Simulation summary

The reaction O-AlH2(NEtMe2)* + H2O → O-AlH(OH)(NEtMe2)* + H2 (co-reactant's ligand exchange; following O-H* + AlH3(NEtMe2) → O-AlH2(NEtMe2)* + H2; the grafted Al is bonded to one O of the surface) on α-cristobalite SiO2(101) surface with 4.9 single silanol groups/nm² (lateral cell size 1.63 nm²) was studied in HSE06-D3(BJ)//r²SCAN+rVV10, where its lowest unoccupied orbital energy of the slab on the vacuum scale after the step, once any gaseous product has left equals -0.70 eV.